{"compound": "ZrNi4Ag", "space_group": "F-43m", "system": "+1.2% biaxial strain in the (001) plane", "method": "r²SCAN", "density of states within about 0.2 eV of the Fermi energy [states/eV per atom]": 0.626, "free-carrier plasma energy averaged over all directions [eV]": 3.630, "ħω_p,ab [eV]": 3.595, "intraband plasma energy for polarisation parallel to the c axis [eV]": 3.698, "directionally averaged resistivity–mean free path product [10⁻¹⁶ Ω m²]": 12.57, "basal-plane ρλ [10⁻¹⁶ Ω m²]": 12.73}
{"compound": "inverse Heusler Fe2CoSi", "system": "+1.5% biaxial strain in the (001) plane, other dimensions held", "method": "DFT-LDA", "density of states within about 0.2 eV of the Fermi energy [states/eV per atom]": 0.567, "mean Fermi speed [10⁵ m/s]": 3.199, "spin polarization near the Fermi level [%]": 10.27, "largest atomic spin magnetic moment [μ_B]": 2.489, "strain energy [meV atom⁻¹]": 7.616, "average in-plane normal stress (+ tensile, − compressive) [GPa]": 7.837}
{"compound": "Nb2Pt", "space_group": "I4/mcm", "system": "at 9 GPa", "method": "HSE", "density of states within about 0.2 eV of the Fermi energy [states/eV per atom]": 0.665}
{"compound": "NbVB2", "space_group": "Amm2", "method": "vdW-DF3-opt1", "density of states within about 0.2 eV of the Fermi energy [states/eV per atom]": 0.294, "mean Fermi speed [10⁵ m/s]": 4.303}
{"compound": "VIrCo", "space_group": "P63/mmc", "system": "+1.5% biaxial strain in the (0001) plane, other dimensions held", "method": "DFT-LDA", "density of states within about 0.2 eV of the Fermi energy [states/eV per atom]": 0.718, "strain energy [meV atom⁻¹]": 12.24, "average in-plane normal stress (+ tensile, − compressive) [GPa]": 11.09}
{"compound": "CuSi2", "space_group": "P4/mmm", "method": "rVV10", "density of states within about 0.2 eV of the Fermi energy [states/eV per atom]": 0.324, "mean Fermi speed [10⁵ m/s]": 11.57}
{"compound": "La2YSnN", "space_group": "P4/mmm", "method": "AM05", "density of states within about 0.2 eV of the Fermi energy [states/eV per atom]": 0.682}
{"compound": "ordered Ga1.5Al0.5NSb", "space_group": "Cmm2", "method": "r²SCAN", "density of states within about 0.2 eV of the Fermi energy [states/eV per atom]": 0.228}
{"compound": "TiNbMo3", "space_group": "R3m", "method": "LAK", "density of states within about 0.2 eV of the Fermi energy [states/eV per atom]": 0.694}
{"compound": "Cu3BiTe4", "space_group": "I4/mmm", "method": "mBEEF", "density of states within about 0.2 eV of the Fermi energy [states/eV per atom]": 0.561}
{"compound": "HfNiRhIn", "space_group": "F-43m", "method": "r²SCAN", "density of states within about 0.2 eV of the Fermi energy [states/eV per atom]": 0.634, "mean Fermi speed [10⁵ m/s]": 4.416, "free-carrier plasma energy averaged over all directions [eV]": 4.730, "directionally averaged resistivity–mean free path product [10⁻¹⁶ Ω m²]": 10.56}
{"compound": "TiNbWN3", "space_group": "Cm", "method": "r²SCAN", "density of states within about 0.2 eV of the Fermi energy [states/eV per atom]": 0.070}
{"compound": "YRuZn", "space_group": "P-6m2", "method": "DFT-LDA", "density of states within about 0.2 eV of the Fermi energy [states/eV per atom]": 0.394, "mean Fermi speed [10⁵ m/s]": 5.579}
{"compound": "CaYSe2", "space_group": "P4/mmm", "method": "SG4", "density of states within about 0.2 eV of the Fermi energy [states/eV per atom]": 0.291, "mean Fermi speed [10⁵ m/s]": 8.031}
{"compound": "NbSi3CGe3", "space_group": "Pmm2", "method": "GGA-PBEsol", "density of states within about 0.2 eV of the Fermi energy [states/eV per atom]": 0.480}
{"compound": "CoCuIn3", "space_group": "P3m1", "system": "+1% biaxial strain in the (11-20) plane", "method": "DFT-LDA", "density of states within about 0.2 eV of the Fermi energy [states/eV per atom]": 0.389}
{"compound": "BiIn2SbTe6", "space_group": "Pm", "system": "-3% biaxial strain in the (001) plane", "method": "DFT-LDA", "density of states within about 0.2 eV of the Fermi energy [states/eV per atom]": 0.115}
{"compound": "Sc2C", "space_group": "P-3m1", "system": "+1% biaxial strain in the (0001) plane, other dimensions held", "method": "WC", "density of states within about 0.2 eV of the Fermi energy [states/eV per atom]": 0.953, "mean Fermi speed [10⁵ m/s]": 2.089, "strain energy [meV atom⁻¹]": 2.790, "average in-plane normal stress (+ tensile, − compressive) [GPa]": 2.424}
{"compound": "ScZrN2", "space_group": "P4/mmm", "system": "-1.5% uniaxial strain along [110], other dimensions held", "method": "LAK", "density of states within about 0.2 eV of the Fermi energy [states/eV per atom]": 0.215, "mean Fermi speed [10⁵ m/s]": 8.926, "strain energy [meV atom⁻¹]": 5.273, "σ (uniaxial, tension positive) [GPa]": -7.783}
{"compound": "SrCa3Ge4", "space_group": "Cm", "system": "+2% uniaxial strain along [100], other dimensions held", "method": "r²SCAN", "density of states within about 0.2 eV of the Fermi energy [states/eV per atom]": 0.348, "strain energy [meV atom⁻¹]": 3.155, "σ (uniaxial, tension positive) [GPa]": 1.885}
{"compound": "B2 TiAl", "method": "DFT-LDA", "density of states within about 0.2 eV of the Fermi energy [states/eV per atom]": 1.223, "mean Fermi speed [10⁵ m/s]": 2.631}
{"compound": "Al2Rh", "space_group": "Pmmm", "system": "on the lattice of Al2Cu", "method": "rev-vdW-DF2", "density of states within about 0.2 eV of the Fermi energy [states/eV per atom]": 0.320}
{"compound": "RuTiAl", "space_group": "I4mm", "system": "+6.75% shear strain between [110] and [001]", "method": "PBEsol+SOC", "density of states within about 0.2 eV of the Fermi energy [states/eV per atom]": 1.018, "largest atomic spin magnetic moment [μ_B]": 0.379, "maximum absolute site-resolved orbital moment m_orb [μ_B]": 0.003}
{"compound": "NaZr2PTe2", "space_group": "R-3m", "system": "on the lattice of NaZr2AsTe2", "method": "TPSS", "density of states within about 0.2 eV of the Fermi energy [states/eV per atom]": 0.304}